- CuAu-I ordered In0.5Ga0.5As (P-4m2), V_As-S_As complex, In and Ga in alternate (001) planes (the real alloy is mostly random), charge 0, C1 symmetry, local vibrational mode: the only one: r²SCAN (remark: may lie within the host's longitudinal optical band) fraction of the mode's kinetic energy localized on the defect's S atom 0.71, squared amplitude of the normalised mass-weighted eigenvector on one In atom at a distance of 2.58 Å from the defect S 0.04, fraction of the mode's kinetic energy on a Ga atom 2.42 Å from the defect's S atom (larger fraction of 2 such atoms) 0.04, kinetic energy fraction of the mode localized on the smaller contributor of the 2 Ga neighbors at 2.42 Å from the defect S 0.04, tilt of the defect S atom's oscillation direction away from the c-axis 35 degrees
- Zn impurity at the fcc Cu Σ9[1-10](111)/(-1-15) asymmetric tilt grain boundary, area per solute atom of 1.00 nm²: RPBE (remark: only its sign in r2SCAN was checked against measurements) ΔW_sep per solute atom (Rice-Wang), solute at the most stable site of either fracture surface, negative for embrittlement -0.14 eV
- cleavage of SiH(CH3)3* into Si(CH3)3* and H* on the (0001) face of ruthenium predosed with 3.1 Me-amd per square nanometre, 1.59 nm² cell, Me-amd: N,N'-dimethylacetamidinate: harmonic transition-state theory on rev-vdW-DF2 (remark: this method missed its lab check on clean surfaces' barriers; the barrier may be too high, as the path starts above the reactants' lowest state; may be too fast, as any rise to the separated fragments isn't counted) 200 °C forward rate constant, log10(k/s⁻¹) -2.3, 300 °C forward rate constant, log10(k/s⁻¹) -0.2, 400 °C forward rate constant, log10(k/s⁻¹) 1.2, log10 of the unblocked reaction probability per gas-surface encounter at 300 °C (no blocking by the layer) -12.9
- α-cristobalite SiO2(101) surface with 4.9 single silanol groups/nm², reaction O-Ta(NMe2)2(OH)2* + H2O → O-Ta(NMe2)(OH)3* + HNMe2 (co-reactant's ligand exchange; following O-H* + Ta(NMe2)5 → O-Ta(NMe2)4* + HNMe2 and then O-Ta(NMe2)4* + H2O → O-Ta(NMe2)3(OH)* + HNMe2 and then O-Ta(NMe2)3(OH)* + H2O → O-Ta(NMe2)2(OH)2* + HNMe2; the grafted Ta is bonded to one O and one OH of the surface), simulation box cross-sectional area: 1.63 nm2: transition-state theory on HSE06-D3(BJ)//r2SCAN+rVV10 with a ωB97M-V cluster correction (remark: r2SCAN+rVV10 missed its lab check on barriers; the products lie above the transition state) common logarithm of the reaction rate in s⁻¹ per open site under 1 Torr of reactant gas at 200 °C 4.6, common logarithm of the reaction rate in s⁻¹ per open site under 1 Torr of reactant gas at 300 °C 4.1, common logarithm of the reaction rate in s⁻¹ per open site under 1 Torr of reactant gas at 400 °C 3.7, log10 of the first-order rate constant in s⁻¹ for barrier crossing from the adsorbed state at 100 °C 7.6, log10 of the first-order rate constant in s⁻¹ for barrier crossing from the adsorbed state at 200 °C 8.6, log10 of the first-order rate constant in s⁻¹ for barrier crossing from the adsorbed state at 300 °C 9.3
- dissociation of adsorbed CH3OH into adsorbed CH2OH and H on PF3-precovered Rh(111) (3.0 PF3 per nm²), slab area 1.01 × 10⁻¹⁴ cm² per cell: r2SCAN+rVV10//rev-vdW-DF2 (remark: the same calculation in rev-vdW-DF2 missed its lab check on clean surfaces' barriers; any barrier to entering the layer is left out; the slab's lower magnetic state isn't used) transition-state level on the energy profile, with the gas-phase reactant as zero -0.31 eV
- O adsorbed on clean GaAs(110), coverage 26.6 nm⁻², removal of one surface atom as GaO(g), periodic surface cell, 1.35 nm² in area: rev-vdW-DF2//r2SCAN+rVV10 (remark: not checked against measurements; a rebuilt layer, which a real surface needn't reach; an upper bound) energy of removal at the most favourable site found, using surface ligands where any are needed 5.29 eV
- the reaction SiF3CH3* → CH3* + SiF3* on Si-terminated Mo5Si3(110): optB88-vdW//rev-vdW-DF2 (remark: the same calculation in rev-vdW-DF2 missed its lab check) forward barrier Ea,fwd, referenced to the adsorbed reactant 1.89 eV, transition-state level on the energy profile, with the gas-phase reactant as zero 1.49 eV
- zinc-blende CdTe, P_Te-Cl_Te complex, charge 0, atom: P with 4 Cd at 2.47 to 2.53 Å, part of the defect: HSE06 ΔSCF on r2SCAN geometries (remark: such values missed their lab check, which had only other elements) P 2p core-level binding energy shift relative to substitutional P on the Te site in charge state -1 0.36 eV
- amorphous In-Ga oxide (In:Ga = 3:1), O atom (of a hydroxyl; neighbours Ga at 2.04 Å (which has 5 O), In at 2.17 Å (5 O), In at 2.49 Å (5 O); H at 1.002 Å; 1.0 Å from the defect) at an O vacancy holding two H (charge +2; as one H on metal and a hydroxyl; the missing O was bonded to 3 In and 1 Ga; nearest metals Ga at 2.0 Å, In at 2.1 Å, In at 2.2 Å, In at 2.4 Å and In at 3.6 Å): r2SCAN ΔSCF (remark: a learned potential made the glass; without the cell's charged background, about 0.2 eV higher per unit of positive charge) O 1s BE shift vs. mean O BE of the defect-free film 1.31 eV
- CHCHCHCHCCHCH(ads) → CHCHCHCHC(ads) + C2H2(ads) on η2-phase CuAl(001), Al/Cu-terminated, Miller indices referred to axes b < c < a: harmonic transition-state theory on RPBE//rev-vdW-DF2 (remark: the surface itself rearranges; only an estimate, as no saddle converged) 200 °C forward rate constant, log10(k/s⁻¹) -7.0, 300 °C forward rate constant, log10(k/s⁻¹) -3.4, 400 °C forward rate constant, log10(k/s⁻¹) -0.8, log₁₀(k_−1/s⁻¹), reverse step, per site with θ = 1 for each reacting adsorbate, T = 300 °C -3.9
- the aqueous cleavage of the Si-N bond of Si(SiH3)2(NH2)-NHSiH3 (a cluster model of silicon-rich nitride) by HF2⁻, 3 further explicit waters, etchant at 1 mol/L, an alternative to the lowest path found, associative path: ωB97M-V/SMD//B3LYP-D4 (remark: this method missed its lab check; ωB97M-V's Si-N barriers are far below those from measured etch rates) free energy of activation ΔG_act (25 °C, max. rise from reactants or any prior minimum) 52.6 kJ mol⁻¹
- (0001) surface of β-Si3N4 terminated by NH2 (6.0 nm⁻²) and NH (6.0 nm⁻²), etch step (*N)2(*NH)SiBr + HCl(g) → (*N)2(*NH)SiCl + HBr(g) (HCl replacing Br), simulation box with 1.50 nm² in-plane area: r2SCAN+rVV10 change in supercell dipole along the outward surface normal, from the pre-reaction surface to the post-reaction surface free of gaseous products 0.05 e Å